{"compound": "dissociation of adsorbed BBB into B2* and B* on Al-terminated Al₃Ta(110)", "method": "harmonic transition-state theory on rev-vdW-DF2", "remark": "this method missed its lab check on barriers", "log10 k_fwd (s⁻¹) at 200 °C": -4.5, "log10 k_fwd (s⁻¹) at 300 °C": -1.4, "log10 k_fwd (s⁻¹) at 400 °C": 0.8, "log10 of the backward rate constant in site⁻¹ s⁻¹ at 300 °C and unit coverages": 7.1}
{"compound": "silicon (100) surface, 2×1 dimer reconstruction, with one hydrogen atom on each dimer atom", "system": "reaction [C4H9O3P]H* + Ru(EtCp)2 → [C4H9O3P]Ru(EtCp)* + EtCpH (Ru(EtCp)2 = bis(ethylcyclopentadienyl)ruthenium) at a full inhibitor layer of butylphosphonic acid (bound by BuPO3H2 + H* → PC4H10O3* + H2; 5.1 per nm²), less one molecule per cell,, lateral cell area 1.18 nm², under 10 Pa of gas", "method": "transition-state theory on HSE06-D3(BJ)//r2SCAN+rVV10", "remark": "not checked against measurements; a higher saddle may lie on the way; with estimated vibrations", "log10 of the net turnover frequency in s⁻¹ at 150 °C, neglecting competing reactions": -47.2, "log10 of the net turnover frequency in s⁻¹ at 250 °C, neglecting competing reactions": -38.8, "log10 of the net turnover frequency in s⁻¹ at 350 °C, neglecting competing reactions": -33.1}
{"compound": "gas-phase dissociative ionization e⁻ + Ir(acac)(C2H4) → Ir(acac) + C2H4⁺ + 2 e⁻", "system": "acac: acetylacetonato", "method": "B2GP-PLYP-D3(BJ)//ωB97X-D3(BJ)", "remark": "not checked against measurements", "0 K thermochemical threshold energy [eV]": 12.86}
{"compound": "clean Ir(111) surface", "system": "Cl atom (bonded to Ga) of intact adsorbed GaCl3, adsorbate coverage of 0.98 per nm²", "method": "RPBE ΔSCF on r2SCAN+rVV10 geometries", "remark": "its lab check passed, but had no case like this; at best metastable, as a reacted form is lower; a charge-transfer final state, so the main line may lie higher", "E_B(Cl 2p3/2) (E_F = 0, calibrated to one experimental line) [eV]": 198.05}